Simulation summary

r²SCAN+rVV10 run on slab model of the monoclinic Hf0.5Zr0.5O2 (-101) surface (P21/c, free-standing, 8 cation layers), layered Hf/Zr ordering, 1 adsorbed HF per face, 35 Å² surface cell (remark: not checked against measurements) finished: surface formation energy (mean of both faces, relative to the crystal and free HF at 0 K) = 0.60 J/m2, relative energy (references: bulk monoclinic P21/c and free HF, 0 K) = 164.6 meV per cation, average adsorption energy E_ads per HF molecule, referenced to the clean slab (negative if favourable) = -2.458 eV
rev-vdW-DF2 run on cleavage of NH2* into NH* and H* on Mo(110) with 12.5 NH per nm² preadsorbed, surface cell area 1.12 nm² (remark: the barrier may be too high, as the path starts above the reactants' lowest state) finished: dTS(N-H), breaking bond = 1.37 Å, TS imaginary mode frequency with a frozen slab (absolute value) = 1311 1/cm, net Bader charge of the adsorbate at the transition state = -0.77 e, ZPE(TS) − ZPE(reactant state) = -0.19 eV
DFT-HSE06 run on an O vacancy holding one H in amorphous In-Ga-Zn oxide (In:Ga:Zn = 4:1:1) (remark: a learned potential made the glass; not checked against measurements; leaves out levels buried in the valence band; some of its traps are shallow in r2SCAN, and may ionise in a larger cell) finished: σ of the occupied KS defect level over sites, charge -1 = 0.35 eV
ωB97M-V/SMD//B3LYP-D4 run on H2PO4⁻-mediated hydrolysis of the Si–O linkage in the SiO2 model compound Si(OH)F2-OSiH3 under aqueous conditions, 3 additional explicit water molecules, 1 M etchant, associative mechanism (remark: this method missed its lab check) finished: G_rel of the 4th TS (Si–O bond-breaking step, 25 °C, separated reactants as reference) = 35.7 kJ/mol, G_rel of the product complex (25 °C, reference: infinitely separated reactants) = 8.8 kJ/mol
RPBE//r²SCAN+rVV10 run on bare Cu(111), reaction HfCp(OMe)3 → Hf(C5H5)(OMe)2* + OMe* (HfCp(OMe)3 = (cyclopentadienyl)trimethoxohafnium), 0.88 nm² cell (remark: r2SCAN+rVV10 missed its lab check on barriers; crowded by its periodic images) finished: transition-state energy relative to the adsorbed state = 0.75 eV, transition-state energy referenced to the reactants at infinite separation = 2.03 eV
r²SCAN ΔSCF on r²SCAN+rVV10 geometries run on p(2×2)-O/Ir(111) (0.25 ML, fcc hollow), surface O atom (bonded to 3 Ir, and to W of the adsorbate; 0.1 Å above the adsorbate-free surface's top heavy atom) beside reacted W(CO)6 (split into C4O4W (on Ir and O) and 2 × CO (on Ir)), adsorbed at a surface density of 0.98 × 10¹⁴ per cm² (remark: its lab check passed, but had no case like this; other products may be lower) finished: oxygen 1s electron binding energy below the Fermi level after calibration against a single experimental peak = 530.19 eV
DFT (LDA) run on orthorhombic Pca2₁ HfO2, (101) film, biaxial strain ε = -3%, uniform switching, oxygen passing through the cation planes via the Pbcm structure (remark: the same calculation in r2SCAN+rVV10 missed its lab check; real films switch at far lower fields) finished: ideal coercive field from the steepest point of the switching energy profile, forward = 15.0 MV/cm, theoretical intrinsic coercivity from the steepest slope of the polarization-reversal path, backward = 14.9 MV/cm
HSE06 on r²SCAN geometries run on amorphous InGaZnO_x (In/Ga/Zn molar ratio 4/2/3), O atom (bonded to 3 In and 1 Zn at 2.05 to 2.21 Å), quenched, defect-free, sample ID 1 (remark: such values missed their lab check; a learned potential made the glass) finished: nuclear quadrupole coupling constant C_Q of ¹⁷O = 2.10 MHz
DFT-r2SCAN run on non-crystalline InGaZnO4, Ga atom (bonded to 4 O; 3.72 Å from the defect) at an O vacancy (charge 0; the missing O was bonded to 2 In and 1 Ga; nearest metals In at 1.4 Å, Ga at 1.7 Å, In at 2.2 Å, Ga at 3.7 Å and Ga at 3.7 Å) (remark: not checked against measurements; a learned potential made the glass; with the core hole its sign may differ) finished: Ga 1s binding energy shift in the initial-state approximation, relative to the Ga mean in the pristine film = -0.43 eV, initial-state Ga 1s core-level shift (CLS) from the same atom's binding energy in the pristine structure = 0.02 eV
DFT-HSE06 run on Si-doped wurtzite GaN with Si on 18.8% of cation sites and charge-compensating vacancies on 6.25% of cation sites, zero stress, one Ga36Si9N48 special quasirandom structure (SQS) (remark: not checked against measurements) finished: vL along c at constant D = 8.34 km/s
transition-state theory on r²SCAN+rVV10 run on a-Si3N4 with 4.3 NH2/nm² and 4.3 NH/nm², reaction NH2* + Hthd → thd* + NH3 (Hthd = 2,2,6,6-tetramethyl-3,5-heptanedione (enol)), A = 2.33 nm², P = 10 Pa (remark: this method missed its lab check on sticking probabilities; a higher saddle may lie on the way; an upper limit; its edge-sharing tetrahedra may be unusually reactive; one patch of a glass that a learned potential made; the slab has a lower form) finished: Arrhenius activation energy of the reaction from the adsorbed state at 250 °C = 1.05 eV, base-10 logarithm of the Arrhenius A factor for reaction from the adsorbed precursor state in s⁻¹ at 250 °C = 11.7, common logarithm of the forward reaction rate coefficient (per second, from the adsorbed state) at 250 °C = 1.5, log10 of the reactive sticking probability at 250 °C = -9.4
r²SCAN+rVV10 run on unsupported 2-cation-layer (111) slab cleaved from ferroelectric o-ZrO2 (Pca21), polar axis [001], coverage of 4 H2O per 46 Å² on each face, with 1 H⁺ per 46 Å² shifted from the positive face to the negative face (remark: not checked against measurements; some molecules are loosely bound and turn easily; sensitive to the arrangement of H; the k-mesh can miss a band edge) finished: ionization energy I at the face with positive polarization charge = 6.22 eV, IE of the P⁻ face = 5.57 eV, electron affinity E_vac − EC on the side with positive bound polarization charge = 1.64 eV, χ (P⁻ surface) = 0.99 eV, calculated band gap (counting any surface states) = 4.58 eV